Computed values

Within r²SCAN, a Zn atom (bonded to 4 O; 4.00 Å from the defect) at interstitial H (charge -1; as H on metal; nearest metals Ga at 1.6 Å, Zn at 2.1 Å, Ga at 2.9 Å, Zn at 3.0 Å and Zn at 3.3 Å) in non-crystalline Ga-Zn oxide of metal composition Ga:Zn = 1:1 (remark: such values missed their lab check; a learned potential made the glass; usually not the lowest form at this charge) is found to have a C_Q (e²qQ/h) of ⁶⁷Zn of 7.5 MHz and an EFG asymmetry parameter η of 0.89.